Computed values

| Crystal | Space group | Method | net magnetization [μB per atom] |
|---|---|---|---|
| Cs2LiOsO6 | Cm, #8 | r²SCAN | 0.00 |
| CsPbF3 | R3c | HSE | 0.00 |
| CsRuF3 | P4/mmm, #123 | HSE | 0.00 |
| Ca2Pt3Ga | R-3m, #166 | r²SCAN | 0.00 |
| CaY3N3 | Pm-3m, #221 | r²SCAN | 0.00 |
| CsTl2Bi3Te6 | P-3m1, #164 | r2SCAN+rVV10 | 0.00 |
| NaLiSb2O4 | Pc, #7 | GGA-PBE | 0.00 |
| Cs6AuSbPo | P-6, #174 | r2SCAN+rVV10 | 0.00 |
| Cs2ZrTe2S | Cmcm | GGA-PBE | 0.00 |
| Cu3Co3O8 | R-3m, #166 | r2SCAN+U | 0.00 |
| Zr5Pt3Be | P63/mcm | r²SCAN | 0.00 |
| LaAcNiO4 | Cmc21, #36 | r²SCAN | 0.00 |